First-principles data

RhLiNa2H6 (space group P-3m1, No. 164), Ca(Na) defect, 1 in every 6 substituted by DD-r²SCANH => calculated electronic gap between occupied and empty levels 0.000 eV
ordered Sn0.4375Ge0.375Si0.1875 (space group Pm, No. 6), In(Sn) defect (site 1 of 7), 1 in every 14 substituted by r²SCAN+rVV10 => calculated electronic gap between occupied and empty levels 0.000 eV
Ga3In5Te4Se4 (space group Pm, No. 6), S(Te) defect (site 4 of 4), 1 in every 8 substituted by rev-vdW-DF2 => calculated electronic gap between occupied and empty levels 0.188 eV
Ag3PSe4 (space group Pmn21, No. 31), Ru(P) defect, 1 in every 4 substituted by DFT-HSE06 => calculated electronic gap between occupied and empty levels 0.723 eV, total spin magnetic moment of the cell 1 Bohr magnetons, largest single-site spin moment (m_max) 0.478 Bohr magnetons
In4N3P (space group Pm, No. 6) by DFT-HSE06 => calculated electronic gap between occupied and empty levels 0.068 eV
Al2Ga2AsSb3 (space group Cm, No. 8) by MS-PBEl => calculated electronic gap between occupied and empty levels 0.000 eV
V6HfGe6 (space group P6/mmm, No. 191), W(V) defect, 1 in every 18 substituted by DFT-HSE06 => calculated electronic gap between occupied and empty levels 0.000 eV
Nb2Cu3O8 (space group P-1, No. 2), N(O) defect (site 4 of 4), 1 in every 16 substituted by DFT-HSE06 (remark: not the ground state) => calculated electronic gap between occupied and empty levels 1.544 eV, total spin magnetic moment of the cell 5 Bohr magnetons, largest single-site spin moment (m_max) 0.740 Bohr magnetons
Sb2STe2 (space group R3m), Bi substituting for Te (6-fold site), under +1.2% of biaxial strain in the (0001) plane, 25% Bi by DFT (LDA) => calculated electronic gap between occupied and empty levels 0.000 eV
ordered WSe1.25Te0.75 (space group P3m1, No. 156), P(Se) defect (site 3 of 5), 6.67% P substitution by r²SCAN+D3(BJ) => calculated electronic gap between occupied and empty levels 0.000 eV
FePS (space group P21/c, No. 14), Mn(Fe) defect, 1 in every 12 substituted by DFT (LDA) => calculated electronic gap between occupied and empty levels 0.017 eV
Al3GaIn4P8 (space group Pm, No. 6), Ge(Al) defect (site 3 of 3), 1 in every 6 substituted by DFT-HSE06 => calculated electronic gap between occupied and empty levels 0.000 eV
Nb7TaAs3P5 (space group C2, No. 5), neutral v(P) defect (site 3 of 3), 32-atom simulation cell by DFT-r2SCAN => calculated electronic gap between occupied and empty levels 0.000 eV
VMgO3 (space group Cmcm, No. 63), W(V) defect, 1 in every 8 substituted by BEEF-vdW => calculated electronic gap between occupied and empty levels 0.329 eV
GaHg2CuTe4 (space group I-4, No. 82), Zn(Cu) defect, 1 in every 5 substituted by DFT-r2SCAN => calculated electronic gap between occupied and empty levels 0.000 eV
In2Hf6S (space group Fm-3m, No. 225), Sn(In) defect, 1 in every 8 substituted by BLYP => calculated electronic gap between occupied and empty levels 0.000 eV